When TaNbRu4Ir2 (space group I4/mmm) is calculated with DFT (PBEsol), the bulk modulus is 319 GPa.

When Ag2LiS4Sb (space group I-4, #82) (-0.5% [110] uniaxial strain) is calculated with DFT (PBEsol), the volume is 22.5 Å³ per atom.

When Ca2La2Ru (space group P4/mmm) is calculated with DFT (r2SCAN), the lattice constant a is 5.458 Å, the lattice constant c is 5.998 Å, the density is 4.266 g/cm³ and the mean distance to the nearest neighbour is 3.009 Å.

We ran vdW-DF-cx on IrPtW2 (space group Pmm2, #25) and found that its volume is 14.9 Å³ per atom.

When InGa6As5Sb2 (space group Imm2) (at 4.5 GPa) is calculated with DFT (r2SCAN), the lowest optical phonon at the zone centre (negative if imaginary) is 28.18 cm⁻¹.

When AlB2-type B2Zr (-1.6% [1-100] uniaxial strain) is calculated with DFT (PBEsol), the lowest optical phonon at the zone centre (negative if imaginary) is 457.5 cm⁻¹.

We ran mBEEF on Mo5V3 (space group Im-3m, #229) and found that its density of states within about 0.2 eV of the Fermi level is 0.510 states/eV per atom.

We ran PET-OMAD-S (machine-learned potential) on GaPdRuZn (space group Pmmm, #47) (remark: without LO-TO splitting) and found that its highest zone-center phonon is 251 cm⁻¹.

We ran DFT (PBEsol) on GaIn2N4Sc (space group C2/m, #12) and found that its computed band gap is 0.91 eV.

When CoRhTaZn (space group I-4m2, #119) (under 10 GPa pressure) is calculated with hybrid DFT (HSE06), the volume is 13.0 Å³ per atom.

We ran DFT (r2SCAN) on RhTeY (space group F-43m, #216) and found that its computed band gap is 0.58 eV.

We ran hybrid DFT (HSE06) on ZnZr5 (space group P4/mmm, #123) and found that its formation energy is -0.05 eV per atom.

We ran TASK on B2NP (space group Pmc2_1, #26) and found that its hole mass (harmonic mean over directions) is 0.281 m_e.

We ran vdW-DF-cx on BrPbTeTl (space group R3m, #160) and found that its computed band gap is 0.87 eV.

When HfInLiPd (space group F-43m, #216) is calculated with PBEsol+DMFT, the largest lasting moment of a d shell in the paramagnet is 0.000 μB and the largest instantaneous moment of a d shell is 0.811 μB.

When Sn3SSe3Te2 (space group P3m1) is calculated with rev-vdW-DF2, the elastic constant C33 is 24.45 GPa, the elastic constant C44 is 9.01 GPa and the Poisson's ratio (Hill average) is 0.316.

We ran PET-OMAD-S (machine-learned potential) on AuTi3 (space group P4/mmm, #123) (remark: without LO-TO splitting) and found that its highest zone-center phonon is 260 cm⁻¹.

We ran PET-OMat-S (machine-learned potential) on MoSi8TiW2 (space group Pmmm, #47) and found that its shear modulus (Hill average) is 145.5 GPa, its Young's modulus (Hill average) is 346.8 GPa, its Poisson's ratio (Hill average) is 0.192, its longitudinal speed of sound in a polycrystal is 7.176 km/s, its transverse speed of sound in a polycrystal is 4.432 km/s and its elastic Debye temperature is 607.5 K.

We ran DFT (r2SCAN) on HfTiZn4 (space group F-43m, #216) (remark: doubtful) and found that its largest spin moment on one atom is 1.532 μB.

We ran DSH on Hf2O8SiSn (space group Immm, #71) and found that its computed band gap is 5.04 eV.

We ran DFT (PBEsol) on BrNaO6Ra2 (space group Fm-3m, #225) (biaxially strained by -1.5% in the (001) plane, cell otherwise fixed) and found that its lowest optical phonon at the zone centre (negative if imaginary) is 94.73 cm⁻¹.

When As2CaLaPd2 (space group P-3m1, #164) is calculated with r2SCAN+SOC (remark: doubtful: the average over energy may be far from the value at the Fermi level itself, and can even change the other way), the density of states within about 0.2 eV of the Fermi level is 0.257 states/eV per atom.

We ran DFT (PBEsol) on Hg5S2Se3 (space group I-4m2) (remark: without LO-TO splitting) and found that its highest zone-center phonon is 240 cm⁻¹.

We ran DFT (r2SCAN) on Al4As3GaSb2 (space group R3m, #160) and found that its electron effective mass is 0.09 electron masses.

We ran r2SCAN+D3(BJ)-ATM on Ag2SiTeO6 (space group R3) and found that its volume is 12.2 Å³ per atom.

When Ag4S3Se (space group Pm, #6) is calculated with DFT (r2SCAN), the mean distance from Se to its 3 nearest neighbours is 2.543 Å and the mean distance from S to its 3 nearest neighbours is 2.456 Å.

We ran WC on Ag3NaSe4Zr (space group P-43m, #215) and found that its hole mass (harmonic mean over directions) is 0.637 m_e.

We ran hybrid DFT (HSE06) on AgZnVO4 (space group I-4) (+1.6% biaxial strain in the (100) plane, other dimensions held) and found that its computed smallest direct gap is 4.223 eV, its energy relative to the unstrained cell is 3.162 meV/atom and its mean in-plane stress, positive in tension is 1.972 GPa.

When CuGaMg2Te4 (space group I-42m, #121) is calculated with DFT-LDA, the formation energy is -0.49 eV per atom.

When Ag2CdGeS4 (space group I-42m, #121) is calculated with hybrid DFT (HSE06), the volume is 23.2 Å³ per atom.

In the lab, unstrained CO3Sr (strontianite, Pnma) shows a static permittivity of 8.85 (at 167 kHz). We ran DFT (PBEsol) on CO3Sr (space group R3m, #160) (+2% [1-100] uniaxial strain) and found that its static dielectric constant is 9.1.

We ran DFT (PBEsol) on CaCu3Sc2 (space group P4/mmm, #123) and found that its density of states within about 0.2 eV of the Fermi level is 0.773 states/eV per atom, its shear modulus (Hill average) is 35.03 GPa, its Young's modulus (Hill average) is 90.67 GPa, its elastic constant C11 is 109.0 GPa, its elastic constant C12 is 55.92 GPa and its elastic constant C13 is 51.60 GPa.